Formula & Space group & Case & Theory & Result \\
\hline
GaAl2BP4 & Pm, #6 & (001) plane strained biaxially by +1% & DFT (PBE) & lattice constant a 7.553 Å; lattice constant b 3.742 Å; lattice constant c 10.52 Å; density 2.886 g/cm³; mean distance to the nearest neighbour 2.207 Å; shortest distance from P to its first shell of neighbours 2.004 Å \\
GeSi3C3Sn & P3m1, #156 & (11-20) plane strained biaxially by -1.2% & DFT (PBE) & lattice constant a 3.355 Å; lattice constant c 11.44 Å; density 4.597 g/cm³; mean distance to the nearest neighbour 1.987 Å; shortest distance from Sn to its first shell of neighbours 2.112 Å; longest distance from Sn to its first shell of neighbours 2.221 Å \\
MoReSn2S8 & P3m1 & -1% biaxial strain in the (0001) plane & PBE+D3(BJ) & lattice constant a 3.359 Å; lattice constant c 23.66 Å; density 5.573 g/cm³; mean distance to the nearest neighbour 2.487 Å; shortest distance from Mo to its first shell of neighbours 2.450 Å; longest distance from Mo to its first shell of neighbours 2.453 Å \\
Hf2Rh3Zn3 & P4mm, #99 & - & DFT (PBE) & lattice constant a 3.977 Å; lattice constant c 8.086 Å; density 11.19 g/cm³; mean distance to the nearest neighbour 2.740 Å; shortest distance from Rh to its first shell of neighbours 2.673 Å; longest distance from Rh to its first shell of neighbours 2.832 Å \\
Na3Li3MnO4 & P63mc, #186 & - & PBE+U & lattice constant a 7.178 Å; lattice constant c 5.749 Å \\
ZrSi3O8 & P3 & +0.8% uniaxial strain along [0001] & DFT (r2SCAN) & lattice constant a 5.270 Å; lattice constant c 9.214 Å; density 2.274 g/cm³; mean distance to the nearest neighbour 1.641 Å; shortest distance from O to its first shell of neighbours 1.606 Å; longest distance from O to its first shell of neighbours 1.622 Å \\
CsGeI2Br & Pmmm, #47 & (001) plane strained biaxially by -1.6% & DFT (PBEsol) & lattice constant a 4.264 Å; lattice constant b 5.373 Å; lattice constant c 8.034 Å; density 4.865 g/cm³; mean distance to the nearest neighbour 3.057 Å; shortest distance from I to its first shell of neighbours 2.992 Å \\
In3SbBi2 & Pmm2 & - & DFT (PBEsol) & lattice constant a 4.807 Å; lattice constant b 14.71 Å; lattice constant c 4.877 Å; density 8.518 g/cm³; mean distance to the nearest neighbour 3.056 Å; shortest distance from Sb to its first shell of neighbours 3.027 Å \\